Computed values

## amorphous InGaZnO₄ generated with a cooling rate of 3 K/ps, O atom (bonded to 1 In, 1 Ga and 2 Zn; 3.96 Å from the defect) at interstitial H (charge -1; as H on metal; nearest metals Zn at 1.7 Å, In at 2.0 Å, Ga at 2.4 Å, Zn at 3.0 Å and Ga at 3.1 Å)
r²SCAN results
remark: not checked against measurements; a learned potential made the glass; usually not the lowest form at this charge; without the cell's charged background, about 0.2 eV higher per unit of positive charge; with the core hole its sign may differ
initial-state O 1s binding-energy shift (relative to its element's mean in the defect-free film): -0.17 eV
initial-state O 1s binding-energy shift (relative to the same atom without the defect): -0.16 eV

## a-In-Ga-O (cation ratio In:Ga = 1:2), O atom (bonded to 2 In and 2 Ga; 2.97 Å from the defect) at an O vacancy holding two H (charge +2; as one H on metal and a hydroxyl; the missing O was bonded to 4 Ga; nearest metals Ga at 1.8 Å, Ga at 2.0 Å, Ga at 2.2 Å, Ga at 2.2 Å and Ga at 3.3 Å)
r²SCAN results
remark: not checked against measurements; a learned potential made the glass; without the cell's charged background, about 0.2 eV higher per unit of positive charge; with the core hole its sign may differ
initial-state O 1s binding-energy shift (relative to its element's mean in the defect-free film): -0.02 eV
initial-state O 1s binding-energy shift (relative to the same atom without the defect): 0.10 eV

## a-InGaZnO (In:Ga:Zn = 10:1:1), O atom (bonded to 3 In; 3.36 Å from the defect) at an O vacancy holding one H (charge -1; as H on metal; the missing O was bonded to 3 In and 1 Zn; nearest metals In at 1.7 Å, In at 2.0 Å, In at 2.3 Å, In at 3.5 Å and In at 3.9 Å)
r²SCAN results
remark: not checked against measurements; a learned potential made the glass; it may ionize in a larger cell; metals trap two of the electrons, and in HSE06 such forms are almost never as stable as charge +1; without the cell's charged background, about 0.2 eV higher per unit of positive charge; with the core hole its sign may differ
initial-state O 1s binding-energy shift (relative to its element's mean in the defect-free film): -0.28 eV
initial-state O 1s binding-energy shift (relative to the same atom without the defect): -0.05 eV

## a-In₂O₃, O atom (bonded to 4 In; 3.80 Å from the defect) (the higher in shift of 2 such) at interstitial H (charge -1; as a hydroxyl; nearest metals In at 2.9 Å, In at 2.9 Å, In at 2.9 Å, In at 3.0 Å and In at 3.0 Å)
r²SCAN results
remark: not checked against measurements; a learned potential made the glass; it may ionize in a larger cell; metals trap two of the electrons, and in HSE06 such forms are almost never as stable as charge +1; includes a lasting rearrangement of the glass; without the cell's charged background, about 0.2 eV higher per unit of positive charge; with the core hole its sign may differ
initial-state O 1s binding-energy shift (relative to its element's mean in the defect-free film): 0.57 eV
initial-state O 1s binding-energy shift (relative to the same atom without the defect): 0.20 eV

## a-In-Zn-O (cation ratio In:Zn = 1:3), O atom (bonded to 2 In and 2 Zn; 2.92 Å from the defect) at an O vacancy holding two H (charge +2; as one H on metal and a hydroxyl; the missing O was bonded to 3 In and 1 Zn; nearest metals Zn at 2.1 Å, In at 2.1 Å, In at 2.2 Å, In at 2.7 Å and Zn at 2.8 Å)
r²SCAN results
remark: not checked against measurements; a learned potential made the glass; without the cell's charged background, about 0.2 eV higher per unit of positive charge; with the core hole its sign may differ
initial-state O 1s binding-energy shift (relative to its element's mean in the defect-free film): 0.35 eV
initial-state O 1s binding-energy shift (relative to the same atom without the defect): -0.10 eV

## a-Ga₂O₃, O atom (of a hydroxyl; neighbours Ga at 1.85 Å (which has 4 O), Ga at 2.16 Å (5 O); H at 0.985 Å; 0.99 Å from the defect) at an O vacancy holding two H (charge +2; as one H on metal and a hydroxyl; the missing O was bonded to 3 Ga; nearest metals Ga at 1.8 Å, Ga at 1.8 Å, Ga at 2.6 Å, Ga at 3.1 Å and Ga at 3.5 Å)
r²SCAN results
remark: not checked against measurements; a learned potential made the glass; without the cell's charged background, about 0.2 eV higher per unit of positive charge; with the core hole its sign may differ
initial-state O 1s binding-energy shift (relative to its element's mean in the defect-free film): 0.84 eV
initial-state O 1s binding-energy shift (relative to the same atom without the defect): 0.72 eV

## amorphous In-Ga-Zn oxide (In:Ga:Zn = 1:3:2), O atom (bonded to 1 In, 1 Ga and 1 Zn; 2.87 Å from the defect) at interstitial H (charge -1; as a hydroxyl; nearest metals Ga at 2.4 Å, Zn at 2.6 Å, In at 2.9 Å, Zn at 3.0 Å and Zn at 3.0 Å)
r²SCAN results
remark: not checked against measurements; a learned potential made the glass; metals trap two of the electrons, and in HSE06 such forms are almost never as stable as charge +1; includes a lasting rearrangement of the glass; without the cell's charged background, about 0.2 eV higher per unit of positive charge; with the core hole its sign may differ
initial-state O 1s binding-energy shift (relative to its element's mean in the defect-free film): 0.12 eV
initial-state O 1s binding-energy shift (relative to the same atom without the defect): 0.18 eV

## a-InGaZnO (In:Ga:Zn = 3:1:1), O atom (neighbours Ga at 1.88 Å (which has 5 O), Ga at 2.06 Å (5 O), Zn at 2.16 Å (5 O), In at 2.16 Å (5 O); 3.84 Å from the defect) at interstitial H (charge -1; as H on metal; nearest metals In at 1.8 Å, In at 2.2 Å, Ga at 2.9 Å, In at 3.0 Å and Zn at 3.7 Å)
r²SCAN results
remark: not checked against measurements; a learned potential made the glass; usually not the lowest form at this charge; includes a lasting rearrangement of the glass; without the cell's charged background, about 0.2 eV higher per unit of positive charge; with the core hole its sign may differ
initial-state O 1s binding-energy shift (relative to its element's mean in the defect-free film): -0.16 eV
initial-state O 1s binding-energy shift (relative to the same atom without the defect): -0.38 eV

## a-InGaZnO (In:Ga:Zn = 2:1:1), O atom (bonded to 2 In and 2 Ga; 3.92 Å from the defect) at an O vacancy holding one H (charge -1; as H on metal; the missing O was bonded to 3 In and 1 Zn; nearest metals Ga at 1.6 Å, In at 1.7 Å, In at 2.4 Å, Zn at 3.0 Å and In at 3.6 Å)
r²SCAN results
remark: not checked against measurements; a learned potential made the glass; metals trap two of the electrons, and in HSE06 such forms are almost never as stable as charge +1; without the cell's charged background, about 0.2 eV higher per unit of positive charge; with the core hole its sign may differ
initial-state O 1s binding-energy shift (relative to its element's mean in the defect-free film): 0.30 eV
initial-state O 1s binding-energy shift (relative to the same atom without the defect): 0.12 eV

## a-InGaZnO (In:Ga:Zn = 4:2:3), O atom (of a hydroxyl; neighbours Zn at 1.93 Å (which has 4 O), Zn at 2.02 Å (5 O), Zn at 2.38 Å (5 O); H at 0.971 Å; 0.97 Å from the defect) at interstitial H (charge -1; as a hydroxyl; nearest metals Zn at 2.4 Å, Zn at 2.4 Å, Ga at 2.5 Å, Zn at 2.6 Å and Ga at 2.8 Å)
r²SCAN results
remark: not checked against measurements; a learned potential made the glass; it may ionize in a larger cell; metals trap two of the electrons, and in HSE06 such forms are almost never as stable as charge +1; without the cell's charged background, about 0.2 eV higher per unit of positive charge; with the core hole its sign may differ
initial-state O 1s binding-energy shift (relative to its element's mean in the defect-free film): 0.52 eV
initial-state O 1s binding-energy shift (relative to the same atom without the defect): 0.44 eV

## amorphous In-Ga-Zn oxide (In:Ga:Zn = 5:1:3), O atom (bonded to 2 In, 1 Ga and 1 Zn; 2.54 Å from the defect) at interstitial H (charge -1; as a hydroxyl; nearest metals In at 2.4 Å, In at 2.6 Å, In at 2.6 Å, Ga at 2.7 Å and In at 3.0 Å)
r²SCAN results
remark: not checked against measurements; a learned potential made the glass; the structure isn't a minimum in HSE06; it may ionize in a larger cell; metals trap two of the electrons, and in HSE06 such forms are almost never as stable as charge +1; without the cell's charged background, about 0.2 eV higher per unit of positive charge; with the core hole its sign may differ
initial-state O 1s binding-energy shift (relative to its element's mean in the defect-free film): -0.02 eV
initial-state O 1s binding-energy shift (relative to the same atom without the defect): 0.01 eV

## amorphous In-Ga-Zn oxide (In:Ga:Zn = 2:2:1), O atom (of a hydroxyl; neighbours Zn at 2.01 Å (which has 4 O), In at 2.14 Å (6 O), In at 2.54 Å (6 O); H at 0.981 Å; 0.98 Å from the defect) at interstitial H (charge -1; as a hydroxyl; nearest metals Zn at 2.5 Å, In at 2.7 Å, Zn at 2.7 Å, In at 3.0 Å and Ga at 3.1 Å)
r²SCAN results
remark: not checked against measurements; a learned potential made the glass; metals trap two of the electrons, and in HSE06 such forms are almost never as stable as charge +1; without the cell's charged background, about 0.2 eV higher per unit of positive charge; with the core hole its sign may differ
initial-state O 1s binding-energy shift (relative to its element's mean in the defect-free film): 0.78 eV
initial-state O 1s binding-energy shift (relative to the same atom without the defect): 1.68 eV

## amorphous In-Ga-Zn oxide (In:Ga:Zn = 1:1:2), O atom (bonded to 2 Ga and 1 Zn; 2.95 Å from the defect) at an O vacancy (charge +2; the missing O was bonded to 1 Ga and 2 Zn; nearest metals Zn at 2.4 Å, Zn at 2.5 Å, Ga at 3.0 Å, Zn at 3.6 Å and Zn at 3.6 Å)
r²SCAN results
remark: not checked against measurements; a learned potential made the glass; without the cell's charged background, about 0.2 eV higher per unit of positive charge; with the core hole its sign may differ
initial-state O 1s binding-energy shift (relative to its element's mean in the defect-free film): 0.32 eV
initial-state O 1s binding-energy shift (relative to the same atom without the defect): 0.26 eV

## a-InGaZnO (In:Ga:Zn = 2:1:2), O atom (bonded to 2 In and 1 Zn; 3.34 Å from the defect) at interstitial H (charge +1; as a hydroxyl; nearest metals In at 2.6 Å, Zn at 2.7 Å, In at 2.7 Å, In at 2.7 Å and In at 2.8 Å)
r²SCAN results
remark: not checked against measurements; a learned potential made the glass; without the cell's charged background, about 0.2 eV higher per unit of positive charge; with the core hole its sign may differ
initial-state O 1s binding-energy shift (relative to its element's mean in the defect-free film): -0.20 eV
initial-state O 1s binding-energy shift (relative to the same atom without the defect): 0.04 eV